Formula	Space group	System	Method	Result
TiIrP	F4̄3m	at 2 GPa	hybrid DFT (HSE06)	calculated band gap 1.83 eV
ScVO₄	Cmcm	-	DFT (r2SCAN)	mean electron mass 1.15 m_e
TiVMo₂N₂	Imm2	-	DFT (PBEsol)	energy of formation -0.84 eV/atom
ordered Ba₀.₅Sr₁.₅Zn	P4mm	+2% uniaxial strain along [001]	DFT (r2SCAN)	calculated band gap 0.00 eV